Calculated properties

We ran r2SCAN+rVV10 with HSE06 band edges on HfSiS(001) deposited on ZnSnSb2(110) (remark: this method failed a lab check: a barrier's change between two metals on one substrate) and found that its Φ_Bn is 0.337 eV and its Φ_Bp is 0.0252 eV. When Fm-3m Pt(111) on P63/mmc Cd(0001) is calculated with r2SCAN+rVV10, the work of separation is 2.85 J m-2, the shortest nearest-neighbour distance across the interface is 2.64 angstrom and the ΔΦ (film relative to the substrate) is 1.97 eV.